| crystal | method | remark | thermochemical threshold energy at 0 K [eV] |
|---|---|---|---|
| gas-phase dissociative ionization e⁻ + Zr(SiMe3)(OMe)3 → Zr(SiMe3)(OMe)2⁺ (rearranged) + OCH3 + 2 e⁻ | B2GP-PLYP-D3(BJ)//ωB97X-D3(BJ) | not checked against measurements | 10.53 |